When the gadolinium silver boride GdAg3B (space group Pm-3m, No. 221) is calculated with MACE-MPA-0 (machine-learned potential), the compression modulus is 76 GPa.

We ran SevenNet-l3i5 (machine-learned potential) on CaMnTe2 (space group C2/m) and found that its compression modulus is 38 GPa.

When rock salt HfN (space group Fm-3m, No. 225) is calculated with LAK, the compression modulus is 277 GPa. Measurements on it find a bulk modulus of 306 GPa (rock salt, from single-crystal elastic constants).

We ran DFT-PBEsol on Au (space group Fm-3m) and found that its compression modulus is 175 GPa. Experiment gives it a bulk modulus of 173 GPa (fcc, 293 K, adiabatic, from elastic moduli).

When the iridium platinum nickel silicide Ir2PtNiSi4 (space group Pm, No. 6) is calculated with PET-OMat-S (machine-learned potential), the compression modulus is 193 GPa.

When the strontium tin oxide SrSnO3 (space group Pm-3m, No. 221) (using the BaSnO3 cell parameters) is calculated with DFT-PBE, the compression modulus is 107 GPa.

When the barium zirconium oxide BaZrO3 (space group Pm-3m, No. 221) (using the BaMoO3 cell parameters) is calculated with DFT-PBEsol, the compression modulus is 264 GPa.

We ran PET-OMAD-S (machine-learned potential) on WSiAs (space group P4/nmm, No. 129) and found that its compression modulus is 178 GPa.

We ran DFT-PBEsol on tetrataenite (FeNi) and found that its compression modulus is 204 GPa.

We ran DFT-PBE on ScBiAl2O6 (space group R3) and found that its compression modulus is 154 GPa.

When ordered Na0.75Li0.25Ge (space group Pnma, No. 62) is calculated with PET-OMat-S+D3(BJ) (machine-learned potential), the compression modulus is 25 GPa.

When the W-Ni-Pt compound W2NiPt (space group Pmm2, No. 25) is calculated with PET-OMat-S (machine-learned potential), the compression modulus is 266 GPa.

We ran PET-OMat-S (machine-learned potential) on WGe2SiO8 (space group Cmm2) and found that its compression modulus is 228 GPa.

When Ti2MoPt (space group Fm-3m) is calculated with DFT-PBEsol, the compression modulus is 212 GPa.

We ran PET-OMAD-S (machine-learned potential) on the Mg-Lu-Hf compound Mg6LuHf (space group P-6m2, No. 187) and found that its compression modulus is 48 GPa.

We ran EAM (force field) on the Ag-Pt-Au compound AgPtAu2 (space group P-6m2, No. 187) and found that its compression modulus is 150 GPa.

When Ga3P2Sb (space group I-4m2, No. 119) (using the Ga3As2Sb cell parameters) is calculated with PET-OMat-S (machine-learned potential), the compression modulus is 41 GPa.

When NbSiC2 (space group P3m1) is calculated with PET-MAD-S 1.6 (machine-learned potential), the compression modulus is 200 GPa.

We ran DFT-r2SCAN on Sn (space group I4/mmm, No. 139) and found that its compression modulus is 39 GPa. In experiments on Sn (tetragonal, I41/amd), the bulk modulus is 55.4 GPa (298 K).

When maldonite (BiAu2) is calculated with PET-OMat-S (machine-learned potential), the compression modulus is 104 GPa.

When Ru2CoNiSi8 (space group R3m) is calculated with MACE-MPA-0 (machine-learned potential), the compression modulus is 166 GPa.

When the indium scandium aluminum nitride InScAl2N4 (space group P3m1, No. 156) is calculated with PET-MAD-S 1.6 (machine-learned potential), the compression modulus is 172 GPa.

We ran MACE-MPA-0 (machine-learned potential) on the lithium tantalum niobium sulfide Li2TaNbS6 (space group Pmc21, No. 26) and found that its compression modulus is 30 GPa.

When CdMg3Se2Te2 (space group Pmmm, No. 47) is calculated with DFT-PBEsol, the compression modulus is 58 GPa.